DFT results

HSE predicts that Cs2GeClBr3 (Immm) (under biaxial strain of -1% in the (001) plane) has a unit-cell parameter a of 5.282 Å, a lattice parameter b of 5.494 Å, a c-axis length of 18.22 Å, a volumetric mass density of 3.854 g cm⁻³, a nearest-neighbor distance averaged over all atoms of 3.012 Å and a shortest Cl nearest-neighbour distance of 2.641 Å.
GGA-PBEsol predicts that Mo4Ti3 (I4/mmm) has an atomic volume of 15 Å³/atom.
PET-OMat-S (machine-learned potential) gives Pt3HfSe6Te2 (P3m1) (remark: doubtful: it includes the strain energy of another functional's geometry) a formation energy of -0.6 eV atom⁻¹.
vdW-DF-cx predicts that CdMnS2 (P-4m2) (using the MnCoS2 cell parameters) has a calculated bandgap of 0.0 eV. In experiments on unstrained Mn0.5Cd0.5S (alloy), the optical gap is 2.24 eV (powder, direct-gap plot, (αhν)^2, diffuse reflectance Tauc plot).
MACE-MPA-0 (machine-learned potential) predicts that NiCu3Ru5 (Imm2) has an atomic volume of 13 Å³/atom.
r2SCAN+D3(BJ) predicts that RuTiSi (Pnma) (ε_[010] = +1%, uniaxial) (remark: doubtful: the average over energy may be far from the value at the Fermi level itself, and can even change the other way) has a D(E) averaged from about 0.4 eV below to about 0.4 eV above EF of 0.424 states/eV per atom.
r²SCAN gives CdMnSSe (Pmm2) (spins alternating (110) planes) a net spin moment of 0.0 Bohr magnetons per atom.
MEAM (force field) predicts that Ca (I4/mmm) (remark: doubtful) has a bulk elastic modulus of 18 GPa. Experimentally, Ca (Fm-3m) has a bulk modulus of 16.8 GPa (compressibility).